monoclinic Zr₃HfN₄ in C2/m, neutral Hf monovacancy, 32-atom supercell, elemental reference states by GGA-PBEsol => formation energy 3.03 eV
monoclinic Al₂GaSb₃ in Cm, neutral Sb monovacancy (site 1 of 4), 36-atom supercell, elemental reference states by PET-OMat-S (machine-learned potential) => formation energy 2.94 eV
orthorhombic Pb₄SSe₃ in Pmmm, neutral S-on-Se antisite (site 1 of 2), 32-atom supercell, elemental reference states by GGA-PBEsol => formation energy -0.04 eV
tetragonal silver(II) oxide, neutral Ag monovacancy (2-fold site), 32-atom supercell, Ag-rich conditions by PET-MAD-S 1.6 (machine-learned potential) => formation energy 1.33 eV
Ga5AlN6 in Cm, neutral Al-on-Ga antisite (site 1 of 5), 36-atom cell, from the pure elements by GGA-PBEsol => formation energy -1.74 eV
demicheleite-(Cl) (bismuth sulfochloride), neutral S monovacancy, 24-atom supercell, elemental reference states by MACE-MPA-0 (machine-learned potential) (remark: doubtful: it includes the strain energy of another functional's geometry) => formation energy 1.36 eV
monoclinic GeSi₂N₄ in Cc, neutral Si monovacancy (site 1 of 2), 28-atom supercell, elemental reference states by PBE+D3 (remark: doubtful: it includes the strain energy of another functional's geometry) => formation energy 9.59 eV
Mo₄Se₇S, neutral Se monovacancy (site 1 of 3) in a sheet, 36-atom supercell, elemental reference states by GGA-PBEsol => formation energy 2.60 eV
Be12Ti in C2/m, neutral Be vacancy (10-fold site), 26-atom cell, Be-rich by PET-OMAD-S (machine-learned potential) => formation energy 1.61 eV
In2AlP2Sb in Imm2, neutral In vacancy (next to 4 P), 30-atom cell, from the pure elements by AM05 (remark: doubtful: it includes the strain energy of another functional's geometry) => formation energy 3.53 eV
monoclinic ZrHfS₂Te₂ in Pm, neutral Zr monovacancy, 24-atom supercell, elemental reference states by r2SCAN+D3(BJ) => formation energy 5.61 eV
trigonal Ga₄Te₂SeS in P3m1, neutral Ga monovacancy (site 4 of 4), 32-atom supercell, elemental reference states by PET-OMat-S (machine-learned potential) (remark: doubtful: it includes the strain energy of another functional's geometry) => formation energy 1.56 eV
rhombohedral Ni₄As₃Se₅ in R3, neutral As-on-Se antisite (site 3 of 3), 24-atom supercell, elemental reference states by WC (remark: doubtful: it includes the strain energy of another functional's geometry) => formation energy -0.22 eV
tetragonal Ti₂TaBa₃O₉ in P4/mmm, neutral native Ti interstitial, 30-atom supercell, elemental reference states by DFT-LDA (remark: doubtful: it includes the strain energy of another functional's geometry) => formation energy 4.21 eV
trigonal Ge₃Si in P3m1, neutral Li interstitial, 36-atom supercell, Ge-rich conditions by GGA-PBEsol => formation energy -0.01 eV
GeSi11 in P3m1, neutral Si vacancy (site 9 of 11), 36-atom cell, Si-rich by r²SCAN (remark: doubtful: it includes the strain energy of another functional's geometry) => formation energy 4.15 eV
VSnTe4 in P2/m, neutral Sn vacancy, 24-atom cell, from the pure elements by rVV10 => formation energy 1.00 eV
trigonal Zn₃SSeTe in P3m1, neutral Se monovacancy, 24-atom supercell, elemental reference states by GGA-PBE (remark: doubtful: it includes the strain energy of another functional's geometry) => formation energy 3.03 eV
Hf2ZrS5Te in P3m1, neutral Zr vacancy, 36-atom cell, from the pure elements by DFT-LDA (remark: doubtful: it includes the strain energy of another functional's geometry) => formation energy 9.17 eV
triclinic AlGa₂As₃ in P1, neutral Ga monovacancy (site 4 of 4), 24-atom supercell, elemental reference states by GGA-PBE (remark: doubtful: it includes the strain energy of another functional's geometry) => formation energy 3.03 eV
Na2MnCl4 in Pbam, neutral Cl vacancy (5-fold site), 28-atom cell, from the pure elements by PET-OMat-S (machine-learned potential) => formation energy 3.64 eV
MoSeTe in P-6m2, neutral Se-on-Te antisite, 24-atom cell, from the pure elements by RPBE (remark: doubtful: it includes the strain energy of another functional's geometry) => formation energy -0.71 eV
cubic niobium monoxide (NbO) in Pm3̄m, neutral Nb monovacancy, 24-atom supercell, O-rich conditions by SevenNet-0 (machine-learned potential) => formation energy -2.83 eV
cubic NiVSi in F4̄3m, neutral Ni-on-vanadium antisite, 24-atom supercell, elemental reference states by GGA-PBE => formation energy -0.02 eV
KNa2AuO2 in Pnnm, neutral K vacancy, 24-atom cell, from the pure elements by r²SCAN (remark: doubtful: it includes the strain energy of another functional's geometry) => formation energy 2.96 eV
rhombohedral Al₂NP in R3m, neutral N monovacancy, 28-atom supercell, elemental reference states by GGA-PBEsol => formation energy 3.52 eV
orthorhombic Ru₂Cl₃Br₃ in Amm2, neutral Br-on-Cl antisite (site 1 of 2), 32-atom supercell, elemental reference states by MACE-MPA-0 (machine-learned potential) (remark: doubtful: it includes the strain energy of another functional's geometry) => formation energy 0.30 eV
Ta2O5 in Cmmm, neutral O vacancy (site 1 of 3), 28-atom cell, Ta-rich by PET-OMAD-S (machine-learned potential) => formation energy 2.10 eV
B4 magnesium oxide, neutral native O interstitial, 48-atom supercell, O-rich conditions by GGA-PBEsol => formation energy 1.23 eV
hexagonal Mo₃WS₆Se₂ in P6̄m2, neutral S-on-Mo antisite (site 2 of 2), 36-atom supercell, elemental reference states by GGA-PBE (remark: doubtful: it includes the strain energy of another functional's geometry) => formation energy 6.07 eV
rutile MnF2 in P42/mnm, neutral Mn vacancy, 24-atom cell, Mn-rich by MS2 (remark: doubtful: it includes the strain energy of another functional's geometry) => formation energy 3.19 eV
monoclinic BiSb₃Se₃Te₃ in Cm, neutral Sb-on-Se antisite (next to 3 Bi and 3 Sb), 30-atom supercell, elemental reference states by PET-OMat-S+D3(BJ) (machine-learned potential) => formation energy 1.22 eV